Simulation summary

crystal & space group & case & method & result \\
\hline
Ag2Co3Cu & P3m1 & - & EAM (force field) & elastic stiffness coefficient c44 35.40 GPa; VRH Poisson's ratio 0.364; isotropic aggregate V_P 4.574 km s⁻¹; isotropic aggregate V_S 2.115 km s⁻¹; Debye temperature from elastic constants 298.0 K \\
PtW & P4/mmm & uniaxial [110] strain of -4.5%, laterally clamped & revPBE+SOC & density of electronic states g(E) within roughly 0.2 eV on either side of the Fermi level 0.645 states/eV per atom; average v_F 4.721 10⁵ m/s \\
Ir2PtSi4Ti & Pm & - & r2SCAN & lattice parameter a 5.718 Å; b-axis length 3.684 Å; c 5.975 Å; ρ 10.10 g/cc; mean nearest-neighbour distance 2.414 Å; angle between the a and c axes of the conventional cell 104.8 ° \\
F4NaY & R-3m & P = 5 GPa & PBE0@PBE & calculated electronic band gap 10.29 eV \\